First-principles data

spinel MgGa2O4 in Fd-3m, (100) surface; r2SCAN; surface formation energy 1.3 J/m²
BiBa2LiSe in P6_3/mmc; r2SCAN; ε_elec from r2SCAN 7.09
LiCoC4O4 in P-43m; r²SCAN+rVV10; crystal density 1.75 g/cm^3; E_hull (compound itself excluded from the hull) 380 meV/atom; atomisation energy per atom 5.72 eV atom⁻¹
Zn9SnS10 in C2; r2SCAN; K0 70 GPa
Ni3Sb in P-4m2; r2SCAN; K0 65 GPa
copper strontium tin selenide in Ama2, (031) surface; r2SCAN (remark: may be polar); surface formation energy 0.4 J/m²
Se8S in C2; HSE06; calculated bandgap energy 1.7 eV
ZnNb2C in P6_3/mmc; r2SCAN; net magnetic moment μ 0.0 μB per atom
NbAgO4 in P-1; r2SCAN; net magnetic moment μ 0.0 μB per atom
VMgSi2O6 in P2_1/c; r²SCAN+U; net magnetic moment μ 0.0 μB per atom
Hg2Ag3Sc in C2/m, (100) surface; r2SCAN; electron work function 4.3 eV
Fe7LaO12 in Im-3; r²SCAN+U; maximum local moment m_max 3.92 μB; magnetization 0.00 T
ordered LiSrSb0.75As0.25 in P6_3/mmc; r2SCAN; K0 37 GPa
Ti3N2 in Fddd; r2SCAN; volume 11 Å3/atom
HfMgLi2O4 in I-4m2; r2SCAN; crystal density 5.95 g/cm^3; E_hull (compound itself excluded from the hull) 13 meV/atom; atomisation energy per atom 5.81 eV atom⁻¹
Pt2ReW in Pmm2; r2SCAN; formation energy from the elements -0.2 eV atom⁻¹
GaRu2Dy2Si3 in Pm; r2SCAN (remark: 4f moments left out); net magnetic moment μ 0.0 μB per atom
NdZnSbO in P4/nmm; HSEsol (remark: 4f levels left out); calculated minimum direct energy gap 0.80 eV
ScCoAl in Pnma; PBEsol; crystal density 4.77 g/cm^3; E_hull (compound itself excluded from the hull) 27 meV/atom; DOS(EF) 0.64 per eV per atom
ZrHf2Sc2Si3 in Cmcm, (312) surface; r2SCAN; surface formation energy 1.8 J/m²
ZnAgCaAs2 in P3m1, (01-11) surface, slab: large; RPBE; DFT (RPBE) adsorption energy for H* -0.22 eV; DFT (RPBE) adsorption energy for Cl* -0.74 eV; RPBE adsorption energy of H relative to that of Cl 0.52 eV
delafossite silver indium oxide in R-3m; the study of doping limits (r²SCAN, against HSE06's band edges); p-type doping limit above the VBM -0.38 eV; n-type dopability limit below the conduction-band minimum (CBM) -0.86 eV
Ni6YGe6 in P6/mmm; r2SCAN; calculated bandgap energy 0.0 eV
Er3Zn4Si4 in C2/m; r2SCAN; volume 18 Å3/atom